V4O7 (I-4, no. 82) by PBE → largest atomic magnetic moment 0.70 μ_B, volume magnetization μ_0M 0.00 T, spin polarization ratio at the Fermi energy (absolute value) 0.0 %, energy of the lowest non-ferromagnetic order relative to the ferromagnetic state -3 meV per magnetic atom
TaPO2N2 (I4_1md, no. 109) by a learned potential, Reuss's bound at 300 K, on a structure that the potential relaxed and DFT didn't → Reuss-averaged bulk modulus B_R at 300 K (ML potential) 246.5 GPa
Lu2CdO4 (Fd-3m, no. 227) by PBE → formation energy from the elements -2.8 eV atom⁻¹
CuTe2I (P2_1/c, no. 14) by PBE → magnetic moment 0.0 μB/atom
Hf2BTe (P63/mmc) by r2SCAN+rVV10 → magnetic moment 0.0 μB/atom
VMn2 (I4/mmm, no. 139) by r2SCAN → largest atomic magnetic moment 3.42 μ_B, volume magnetization μ_0M 0.00 T, spin polarization ratio at the Fermi energy (absolute value) 0.0 %
K2Si2O5 (R3) by r2SCAN → calculated E_g 5.2 eV
KCuZnSe2 (I-4m2, no. 119) by PBE → calculated E_g^dir 0.75 eV